Simulation summary

## amorphous InGaZnO4, In atom (bonded to 6 O; 3.25 Å from the defect) at interstitial H (charge -1; as H on metal; nearest metals Zn at 1.6 Å, Zn at 1.8 Å, Ga at 2.6 Å, Zn at 2.7 Å and In at 3.2 Å)
r2SCAN meta-GGA results
remark: not checked against measurements; a learned potential made the glass; usually not the lowest form at this charge; without the cell's charged background, about 0.2 eV higher per unit of positive charge; with the core hole its sign may differ
initial-state In 1s binding-energy shift (relative to its element's mean in the defect-free film): -0.08 eV
initial-state In 1s binding-energy shift (relative to the same atom without the defect): -0.02 eV